Within DFT-LDA, ordered Al0.25In0.5Ga0.25Te (I222) (remark: doubtful: it includes the strain energy of another functional's geometry) is found to have a formation energy from the elements of -0.2 eV atom⁻¹.

An isolated sheet of 3R-molybdenum(IV) selenide (N = 2 layers) was studied in r2SCAN+D3(BJ) (remark: doubtful), where its electron affinity (EA) equals 4.0 eV.